crystal  symmetry  theory  result
YRuSn  Pnma  r²SCAN  mean Bader basin volume (Y) 15.6 Å³; mean Bader basin volume (Ru) 24.8 Å³; mean Bader basin volume (Sn) 22.8 Å³
FeCu$_4$ZnAl$_2$  P4/mmm  r²SCAN  mean Bader basin volume (Fe) 12.0 Å³; mean Bader basin volume (Cu) 15.1 Å³; mean Bader basin volume (Zn) 12.4 Å³; mean Bader basin volume (Al) 7.7 Å³
Ba$_3$Pd$_3$Zn$_2$  Cmcm  r²SCAN  mean Bader basin volume (Ba) 28.5 Å³; mean Bader basin volume (Pd) 29.4 Å³; mean Bader basin volume (Zn) 19.0 Å³
Ti3Ni2Au3  P-62m  r²SCAN  mean Bader basin volume (Ti) 9.8 Å³; mean Bader basin volume (Ni) 14.4 Å³; mean Bader basin volume (Au) 21.1 Å³
Rb$_4$CaPu$_3$O$_8$  R$\bar{3}$m  r²SCAN+U  mean Bader basin volume (Rb) 23.9 Å³; mean Bader basin volume (Ca) 12.5 Å³; mean Bader basin volume (Pu) 18.1 Å³; mean Bader basin volume (O) 15.8 Å³
Mg$_3$Ir$_3$Cu$_2$B  P$\bar{6}$2m  r²SCAN  mean Bader basin volume (Mg) 5.0 Å³; mean Bader basin volume (Ir) 21.7 Å³; mean Bader basin volume (Cu) 16.2 Å³; mean Bader basin volume (B) 6.7 Å³
ZnCoO(PO$_4$)  P$\bar{1}$  r²SCAN+U  mean Bader basin volume (Zn) 9.6 Å³; mean Bader basin volume (Co) 7.9 Å³; mean Bader basin volume (P) 2.8 Å³; mean Bader basin volume (O) 13.3 Å³
AuSn5Te4  I4/mmm  r²SCAN+rVV10  mean Bader basin volume (Au) 29.4 Å³; mean Bader basin volume (Sn) 24.6 Å³; mean Bader basin volume (Te) 35.4 Å³
Sc2NiIr  P4/mmm  r²SCAN  mean Bader basin volume (Sc) 10.1 Å³; mean Bader basin volume (Ni) 19.9 Å³; mean Bader basin volume (Ir) 24.4 Å³
SrYNiTe$_3$  C2/m  r²SCAN+rVV10  mean Bader basin volume (Sr) 20.3 Å³; mean Bader basin volume (Y) 15.9 Å³; mean Bader basin volume (Ni) 16.2 Å³; mean Bader basin volume (Te) 40.6 Å³
TlPd$_2$S$_3$  P$\bar{3}$m1  r²SCAN  mean Bader basin volume (Tl) 27.9 Å³; mean Bader basin volume (Pd) 16.1 Å³; mean Bader basin volume (S) 23.3 Å³
La$_4$MgAgZn$_2$  R$\bar{3}$m  r²SCAN  mean Bader basin volume (La) 27.2 Å³; mean Bader basin volume (Mg) 22.2 Å³; mean Bader basin volume (Ag) 31.4 Å³; mean Bader basin volume (Zn) 30.6 Å³
CuGa$_2$AsSe$_2$  I$\bar{4}$m2  r²SCAN  mean Bader basin volume (Cu) 15.2 Å³; mean Bader basin volume (Ga) 15.8 Å³; mean Bader basin volume (As) 28.5 Å³; mean Bader basin volume (Se) 28.8 Å³
ZrPdAl$_5$  P4/mmm  r²SCAN  mean Bader basin volume (Zr) 16.3 Å³; mean Bader basin volume (Pd) 33.1 Å³; mean Bader basin volume (Al) 14.1 Å³
Bi4MnSe7  C2/m  r²SCAN+rVV10  mean Bader basin volume (Bi) 24.1 Å³; mean Bader basin volume (Mn) 13.0 Å³; mean Bader basin volume (Se) 31.4 Å³
Sr3Te2Se  Immm  r²SCAN+rVV10  mean Bader basin volume (Sr) 20.3 Å³; mean Bader basin volume (Te) 51.8 Å³; mean Bader basin volume (Se) 44.3 Å³
Zr$_6$AlSn$_2$  P$\bar{6}$2m  r²SCAN  mean Bader basin volume (Zr) 19.1 Å³; mean Bader basin volume (Al) 24.7 Å³; mean Bader basin volume (Sn) 31.8 Å³
Ba$_5$Ag$_2$In  I4/mcm  r²SCAN  mean Bader basin volume (Ba) 37.3 Å³; mean Bader basin volume (Ag) 41.9 Å³; mean Bader basin volume (In) 65.1 Å³
Sc$_5$SnSe$_4$  I4/m  r²SCAN  mean Bader basin volume (Sc) 11.8 Å³; mean Bader basin volume (Sn) 35.4 Å³; mean Bader basin volume (Se) 30.0 Å³
K2NaLuP2  Ibam  r²SCAN+rVV10  mean Bader basin volume (K) 24.5 Å³; mean Bader basin volume (Na) 9.9 Å³; mean Bader basin volume (Lu) 16.9 Å³; mean Bader basin volume (P) 47.2 Å³
Fe3N  C2221  r²SCAN  mean Bader basin volume (Fe) 11.0 Å³; mean Bader basin volume (N) 8.9 Å³
C$_{14}$H$_{22}$Cd$_2$N$_6$O$_{12}$  P$\bar{1}$  r²SCAN+rVV10  mean Bader basin volume (Cd) 14.8 Å³; mean Bader basin volume (C) 8.6 Å³; mean Bader basin volume (O) 15.8 Å³; mean Bader basin volume (N) 10.6 Å³; mean Bader basin volume (H) 5.2 Å³
Fe(SeO4)F  P-1  r²SCAN+U  mean Bader basin volume (Fe) 7.4 Å³; mean Bader basin volume (Se) 8.0 Å³; mean Bader basin volume (O) 15.8 Å³; mean Bader basin volume (F) 14.3 Å³
LaZrAs$_2$  R$\bar{3}$m  r²SCAN  mean Bader basin volume (La) 22.2 Å³; mean Bader basin volume (Zr) 15.2 Å³; mean Bader basin volume (As) 30.0 Å³
Ag3InGa8Se14  Cm  r²SCAN+rVV10  mean Bader basin volume (Ag) 22.5 Å³; mean Bader basin volume (In) 32.7 Å³; mean Bader basin volume (Ga) 14.5 Å³; mean Bader basin volume (Se) 31.0 Å³
CaPd4  Imma  r²SCAN  mean Bader basin volume (Ca) 11.6 Å³; mean Bader basin volume (Pd) 18.3 Å³
Zr$_5$PdBi$_3$  P6$_3$/mcm  r²SCAN  mean Bader basin volume (Zr) 17.1 Å³; mean Bader basin volume (Pd) 22.5 Å³; mean Bader basin volume (Bi) 30.9 Å³
double perovskite WCdBa2O6  -  r²SCAN  mean Bader basin volume (Ba) 22.7 Å³; mean Bader basin volume (Cd) 13.1 Å³; mean Bader basin volume (W) 8.4 Å³; mean Bader basin volume (O) 13.2 Å³
NpBrCl2  Cc  r²SCAN+U  mean Bader basin volume (Np) 21.7 Å³; mean Bader basin volume (Br) 42.0 Å³; mean Bader basin volume (Cl) 36.2 Å³
Y$_3$AsO$_6$  Cmc2$_1$  r²SCAN  mean Bader basin volume (Y) 12.8 Å³; mean Bader basin volume (As) 15.4 Å³; mean Bader basin volume (O) 14.6 Å³
RaMnSbF  P4/nmm  r²SCAN+rVV10  mean Bader basin volume (Ra) 29.4 Å³; mean Bader basin volume (Mn) 16.6 Å³; mean Bader basin volume (Sb) 40.9 Å³; mean Bader basin volume (F) 15.7 Å³
Fe2CoAl  Immm  r²SCAN  mean Bader basin volume (Fe) 12.7 Å³; mean Bader basin volume (Co) 15.3 Å³; mean Bader basin volume (Al) 6.8 Å³